Compound, Space group, Theory, Formation energy [eV/atom], experiment
ReMn2B, Cmcm, r²SCAN, -0.2, -
CrSiS3, "R-3, #148", r²SCAN+rVV10, -0.8, -
monoclinic zirconium molybdate, "C2/c, #15", r²SCAN+rVV10, -2.6, -
Ag8In8AsTe15, C2, HSEsol, -0.3, -
GdB2O4(OH), "P2_1/c, #14", r²SCAN, -2.7, -
InAsTe3, "Cm, #8", r²SCAN, -0.1, -
NiAs-type titanium monoantimonide, -, GGA-PBEsol, -0.5, formation enthalpy = -140.6 kJ/mol (combustion calorimetry)
Ta2Te2Se, "C2/m, #12", r²SCAN+rVV10, -0.6, -
La3Pd4Ga7, "C2/m, #12", r²SCAN+rVV10, -0.8, -
V3AsTe3, P63/m, r²SCAN, -0.6, -
Mg2IrAg, "P4/mmm, #123", r²SCAN+rVV10, -0.3, -
Sc2BiO, "P4/nmm, #129", r²SCAN+rVV10, -1.7, -